Computed values

Crystal & Symmetry & System & Functional & Minimum Sb–Sb nearest-neighbor distance [angstrom] & Minimum Sb–Ta nearest-neighbor distance [angstrom] & Minimum Ta–Ta nearest-neighbor distance [angstrom] \\
\hline
Ta & Im-3m & randomly placed Sb atoms on Ta sites, 3.0 per 100 lattice sites & PBEsol & 3.23 & 2.80 & 2.72 \\